Formula & Symmetry & Method & Intrinsic resistivity at 300 K [μΩ-cm] \\
\hline
NiSn2 & Fm-3m & PBEsol & 8.4 \\